With r2SCAN, we obtain for an O vacancy (charge +1; the missing O was bonded to 1 In and 2 Zn; nearest metals In at 1.9 Å, Zn at 2.4 Å, Zn at 2.7 Å, Ga at 3.2 Å and Ga at 3.4 Å) in InGaZnO4 (amorphous, low density, 4.75 g/cm³) (remark: not checked against measurements; a learned potential made the glass; this form is never the stable one in HSE06) an In, Ga and H hyperfine-induced ESR width (SD of the full spectrum about its centre) of 468.7 mT, an rms width of the whole ESR spectrum from In, Ga and H hyperfine coupling with the dominant nucleus omitted of 28.8 mT and a spin participation ratio (as a fraction of a cell of about 170 atoms) of 0.029.